Calculated properties

We ran harmonic transition-state theory on r²SCAN+rVV10//rev-vdW-DF2 on the reaction CH2OH* → CH2* + OH* on Si-terminated CoSi2(111) (remark: the same calculation in rev-vdW-DF2 missed its lab check on barriers) and found that its log10 of the forward rate coefficient in s⁻¹ at 200 °C is 10.2, its log10 of the forward rate coefficient in s⁻¹ at 300 °C is 10.6, its log10 of the forward rate coefficient in s⁻¹ at 400 °C is 10.8 and its log10 of the backward rate constant in site⁻¹ s⁻¹ at 300 °C and unit coverages is -1.1.

When the etch step *Al + *NH2 + HF(g) + H2O(g) → *Al-F + H2O(g) + NH3(g) (HF turning NH2 into NH3, with H2O as the proton's relay) on AlN(10-10) facet whose top Al atoms each carry one NH2 and whose top N atoms each carry one H (0.93 nm² cell) is calculated with r²SCAN+rVV10 (remark: not checked against measurements), the E_coads (both molecules before reaction, negative when bound) is -1.51 eV, the overall reaction energy (isolated reactants to isolated products) is -1.44 eV, the ΔE (separated reactants → adsorbed products) is -1.65 eV and the desorption energy E_des of both gas-phase products is 0.21 eV.

When the reaction CCHC(C)CHCHCC* → CCHCHC(C)CHC* + C* on Ru(0001) is calculated with harmonic transition-state theory on optB88-vdW//rev-vdW-DF2 (remark: the same calculation in rev-vdW-DF2 missed its lab check on barriers), the log10 of the forward rate coefficient in s⁻¹ at 200 °C is 3.8, the log10 of the forward rate coefficient in s⁻¹ at 300 °C is 5.5, the log10 of the forward rate coefficient in s⁻¹ at 400 °C is 6.6 and the log10 of the backward rate constant in site⁻¹ s⁻¹ at 300 °C and unit coverages is 0.6.

We ran GGA-PBEsol on the band of the O-H stretch of weakly hydrogen-bonded OH bonded to Si (one mode per cell) at the reacting site after the step O-H* + Hf(OMe)4 → O-Hf(OMe)3* + MeOH on α-cristobalite SiO2(101) surface with 4.9 single silanol groups per nm² (1.6 nm² cell) (remark: such values missed their lab check in r2SCAN+rVV10; the product may have lower forms) and found that its harmonic wavenumber is 3574 cm-1.

We ran HSE on the B-C pair (B(C)–C(i)) in 4H-silicon carbide (4H polytype, charge 0, spin 1/2, on the quasi-cubic site of C, about Cs symmetry, nucleus: B with 1 C at 1.39 Å and 2 Si at 1.87 to 1.90 Å, part of the defect, 1.39 Å from the atom with the most spin) (remark: this charge is never the stable one; in a test radical the isotropic part was over 25% off the all-electron value) and found that its ¹¹B Fermi contact term A_iso is -20.6 MHz and its axial part b of the boron-11 hyperfine tensor (where A∥ = a + 2b) is 7.39 MHz.

When the gas-phase dissociative ionization e⁻ + Si(tBu)F2 → Si(tBu)F + F⁺ + 2 e⁻ is calculated with r²SCAN-D4//ωB97X-D3(BJ) (remark: not checked against measurements), the thermodynamic energy threshold E_thr at 0 K is 23.04 eV.

When the reaction Y* + AlCl3(g) → [1 Al in Y's place]* + YCl3(g) at a top Y atom (originally bonded to 5 O) on clean Y2O3(111), bixbyite (D5_3) structure (1.94 nm² cell) is calculated with HSE06-D3(BJ)//r²SCAN+rVV10 (remark: not checked against measurements), the conversion reaction energy is 0.76 eV.

When the gas-phase reaction e + CFBr → CBr + F⁺ + 2e is calculated with ωB97M-V//ωB97X-D3(BJ), the thermodynamic energy threshold E_thr at 0 K is 22.50 eV.